Calculated properties

According to r2SCAN + a Boltzmann size-effect model, MnP-type NiSi [Pnma] (averaged over orientations, single crystal with fully diffuse surfaces) (remark: not checked against measurements; its bulk resistivity comes from a calculation that missed its lab check) has a resistivity of a 5 nm wide square wire at 295 K of 34.5 uOhm cm, a resistivity of a 10 nm wide square wire at 295 K of 21.7 uOhm cm, a resistivity of a 20 nm wide square wire at 295 K of 15.2 uOhm cm and a resistivity of a 50 nm wide square wire at 295 K of 11.4 uOhm cm.